First-principles data

## Ag at the (11-22)[1-100] symmetric tilt grain boundary in hcp Ru, 1.06 solute atoms per nm²
DFT (r2SCAN) results
remark: this method missed its lab check
segregation energy at the most stable site, relative to the most stable site in bulk Ru (negative = bound): -0.47 eV